DFT results

## reactant complex of the gas-phase ligand exchange Ni(acac)2 + AlI3 → Ni(acac)I + Al(acac)I2, triplet; acac: acetylacetonate
r²SCAN-D4//ωB97X-D3(BJ) results
remark: not checked against measurements; a ground state's spin is unsure
ΔH_298 with respect to the isolated reactants: -118.0 kJ mol⁻¹

## reactant complex (RC) for GaF3 + (CH3)2NNH2 → Ga(CH3N(CH3)NH)F2 + HF (protolysis, gas phase), singlet
PBE0-D3(BJ)//ωB97X-D3(BJ) results
remark: not checked against measurements
ΔH_298 with respect to the isolated reactants: -173.7 kJ mol⁻¹

## product complex of the gas-phase abstraction Al(CH3CH(CH3)O)(CH3)2 + NH2 → Al(CH3CH(CH3)O)(CH2)(CH3) + NH3, doublet
PBE0-D3(BJ)//ωB97X-D3(BJ) results
remark: not checked against measurements
ΔH_298 with respect to the isolated reactants: -130.5 kJ mol⁻¹

## prereaction complex for gas-phase formation of BBr2OCH2CH3 and HBr from BBr3 and CH3CH2OH by protonolysis, singlet
r²SCAN-D4//ωB97X-D3(BJ) results
remark: not checked against measurements
ΔH_298 with respect to the isolated reactants: -57.7 kJ mol⁻¹

## product complex of the gas-phase silylation Pt(acac)2 + SiHCl3 → Pt(SiCl3)(acac) + Hacac, singlet; Hacac: acetylacetone (enol), acac: acetylacetonate
PW6B95-D3(BJ)//ωB97X-D3(BJ) results
remark: not checked against measurements
ΔH_298 with respect to the isolated reactants: -82.7 kJ mol⁻¹

## the reactant complex of the gas-phase ligand exchange Ir(CH2CHCHCH2)Cp + AlCl3 → Ir(CH2CHCHCH2)Cl + AlCpCl2, singlet
ωB97M-V//ωB97X-D3(BJ) results
remark: not checked against measurements
ΔH_298 with respect to the isolated reactants: -135.2 kJ mol⁻¹

## reactant complex (RC) for SnCl4 + CH3CH(CH3)OH → Sn(CH3CH(CH3)O)Cl3 + HCl (protolysis, gas phase), singlet
r²SCAN-D4//ωB97X-D3(BJ) results
remark: not checked against measurements
ΔH_298 with respect to the isolated reactants: -45.4 kJ mol⁻¹

## reactant complex of the gas-phase oxidative addition MoHCp(CO)2 + H2O → MoH2Cp(OH)(CO)2, singlet
PBE0-D3(BJ)//ωB97X-D3(BJ) results
remark: not checked against measurements
ΔH_298 with respect to the isolated reactants: -80.2 kJ mol⁻¹

## prereaction complex for gas-phase formation of Al(C2H5)Cl2 and C2H6 from Al(C2H5)2Cl and HCl by protonolysis, singlet
r²SCAN-D4//ωB97X-D3(BJ) results
remark: not checked against measurements
ΔH_298 with respect to the isolated reactants: -30.9 kJ mol⁻¹

## an intermediate of the gas-phase ligand exchange Sc(Me-amd)Cp2 + SiH2Cl2 → ScCp2Cl + SiH2ClN(C(CH3)(NCH3))(CH3), singlet, with both the old and the new bonds; Me-amd: N,N'-dimethylacetamidinate
PW6B95-D3(BJ)//ωB97X-D3(BJ) results
remark: not checked against measurements
ΔH_298 with respect to the isolated reactants: -13.3 kJ mol⁻¹

## prereaction complex for gas-phase formation of AlCl3 and HF from AlCl2F and HCl by protonolysis, singlet
r²SCAN-D4//ωB97X-D3(BJ) results
remark: not checked against measurements
ΔH_298 with respect to the isolated reactants: -42.9 kJ mol⁻¹

## the reactant complex of the gas-phase ligand exchange InHF2 + AlH3 → InH2F + AlH2F, singlet
ωB97M-V//ωB97X-D3(BJ) results
remark: not checked against measurements
ΔH_298 with respect to the isolated reactants: -65.2 kJ mol⁻¹

## reactant complex (RC) for GaF3 + HN(CH3)2 → Ga(N(CH3)2)F2 + HF (protolysis, gas phase), singlet
r²SCAN-D4//ωB97X-D3(BJ) results
remark: not checked against measurements
ΔH_298 with respect to the isolated reactants: -184.1 kJ mol⁻¹

## product complex of the vapor-phase ligand redistribution SiBr3CH3 + Al(CH3)3 → SiBr2(CH3)2 + Al(CH3)2Br, singlet
ωB97M-V//ωB97X-D3(BJ) results
remark: not checked against measurements
ΔH_298 with respect to the isolated reactants: -139.2 kJ mol⁻¹

## product complex of the gas-phase protolysis Ir(acac)(CO)2 + CH3SH → Ir(CH3S)(CO)2 + Hacac, singlet; Hacac: acetylacetone (enol), acac: acetylacetonate
r²SCAN-D4//ωB97X-D3(BJ) results
remark: not checked against measurements
ΔH_298 with respect to the isolated reactants: -12.3 kJ mol⁻¹

## product complex of the gas-phase protolysis Pt(MeCp)(CH3)3 + CH3SH → Pt(CH3S)(CH3)3 + MeCpH, singlet; MeCpH: 1-methylcyclopentadiene
ωB97M-V//ωB97X-D3(BJ) results
remark: not checked against measurements
ΔH_298 with respect to the isolated reactants: 7.0 kJ mol⁻¹

## the reactant complex of the gas-phase abstraction Ru(CH2CHCHCH2)(PhEt) + NH2 → Ru(cyclo[C(CHCH3)CHCHCHCHCH])(CH2CHCHCH2) + NH3, doublet; PhEt: ethylbenzene
PW6B95-D3(BJ)//ωB97X-D3(BJ) results
remark: not checked against measurements
ΔH_298 with respect to the isolated reactants: -18.6 kJ mol⁻¹

## reactant complex (RC) for the ligand-exchange reaction Ti(CH3)Cl3 + Al(C2H5)3 → Ti(C2H5)Cl3 + Al(C2H5)2(CH3) in the gas phase, singlet
PBE0-D3(BJ)//ωB97X-D3(BJ) results
remark: not checked against measurements
ΔH_298 with respect to the isolated reactants: -31.4 kJ mol⁻¹

## the reactant complex of the gas-phase protolysis Ni(NH2)Cl + NH3 → Ni(NH2)2 + HCl, triplet
ωB97M-V//ωB97X-D3(BJ) results
remark: not checked against measurements
ΔH_298 with respect to the isolated reactants: -99.1 kJ mol⁻¹

## product complex of the gas-phase protolysis Co(EtCp)2 + HCl → Co(EtCp)Cl + EtCpH, doublet; EtCpH: 1-ethylcyclopentadiene
r²SCAN-D4//ωB97X-D3(BJ) results
remark: not checked against measurements
ΔH_298 with respect to the isolated reactants: -41.6 kJ mol⁻¹

## the product complex of the gas-phase protolysis PtF6 + HCl → PtClF5 + HF, triplet
r²SCAN-D4//ωB97X-D3(BJ) results
remark: not checked against measurements; strong spin-orbit coupling is left out
ΔH_298 with respect to the isolated reactants: -76.1 kJ mol⁻¹

## product complex of the vapor-phase ligand redistribution BCl2CH2CH3 + Zn(C2H5)2 → BCl(CH2CH3)2 + Zn(C2H5)Cl, singlet
r²SCAN-D4//ωB97X-D3(BJ) results
remark: not checked against measurements
ΔH_298 with respect to the isolated reactants: -130.6 kJ mol⁻¹

## reactant complex of the gas-phase abstraction Co(Me-amd)2 + H → Co(CH3NC(CH3)NCH2)(Me-amd) + H2, triplet; Me-amd: N,N'-dimethylacetamidinate
PW6B95-D3(BJ)//ωB97X-D3(BJ) results
remark: not checked against measurements
ΔH_298 with respect to the isolated reactants: -99.6 kJ mol⁻¹

## reactant complex of the gas-phase ligand exchange MoO2F2 + Al(N(CH3)2)3 → MoO2(N(CH3)2)F + Al(N(CH3)2)2F, singlet
PW6B95-D3(BJ)//ωB97X-D3(BJ) results
remark: not checked against measurements
ΔH_298 with respect to the isolated reactants: -156.7 kJ mol⁻¹

## an intermediate of the gas-phase ligand exchange PtH(CH3)(cod) + AlH3 → PtH2(cod) + AlH2(CH3), singlet, with both the old and the new bonds; cod: 1,5-cyclooctadiene
PBE0-D3(BJ)//ωB97X-D3(BJ) results
remark: not checked against measurements
ΔH_298 with respect to the isolated reactants: -106.8 kJ mol⁻¹

## prereaction complex for gas-phase formation of Hf(CH3O)2Cl2 and HCl from Hf(CH3O)Cl3 and CH3OH by protonolysis, singlet
PW6B95-D3(BJ)//ωB97X-D3(BJ) results
remark: not checked against measurements
ΔH_298 with respect to the isolated reactants: -77.1 kJ mol⁻¹

## product complex of the gas-phase ligand exchange Rh(hfac)(CO)2 + AlCl3 → RhCl(CO)2 + Al(hfac)Cl2, singlet; hfac: hexafluoroacetylacetonate
PW6B95-D3(BJ)//ωB97X-D3(BJ) results
remark: not checked against measurements
ΔH_298 with respect to the isolated reactants: -160.7 kJ mol⁻¹

## product complex of the gas-phase ligand exchange Cu(dmap)2 + Al(CH3)3 → Cu(dmap)(CH3) + Al(dmap)(CH3)2, doublet; dmap: 1-dimethylamino-2-propoxide
r²SCAN-D4//ωB97X-D3(BJ) results
remark: not checked against measurements
ΔH_298 with respect to the isolated reactants: -224.9 kJ mol⁻¹

## intermediate of the gas-phase protolysis SiH(N(CH3)2)3 + HBr → SiHBr(N(CH3)2)2 + HN(CH3)2, singlet, whose only reacting bonds are the old Si-N and the new H-N
ωB97M-V//ωB97X-D3(BJ) results
remark: not checked against measurements
ΔH_298 with respect to the isolated reactants: -58.0 kJ mol⁻¹

## product complex of the vapor-phase ligand redistribution MoO2Br2 + Ga(CH3)3 → MoO2(CH3)Br + Ga(CH3)2Br, singlet
r²SCAN-D4//ωB97X-D3(BJ) results
remark: not checked against measurements
ΔH_298 with respect to the isolated reactants: -93.1 kJ mol⁻¹

## reactant complex of the gas-phase abstraction Sc(Me-amd)Cp2 + OH → Sc(CH3NC(CH2)NCH3)Cp2 + H2O, doublet; Me-amd: N,N'-dimethylacetamidinate
r²SCAN-D4//ωB97X-D3(BJ) results
remark: not checked against measurements
ΔH_298 with respect to the isolated reactants: -46.5 kJ mol⁻¹

## the product complex of the gas-phase ligand exchange TaH3F2 + SiH4 → TaH4F + SiH3F, singlet
r²SCAN-D4//ωB97X-D3(BJ) results
remark: not checked against measurements
ΔH_298 with respect to the isolated reactants: 29.1 kJ mol⁻¹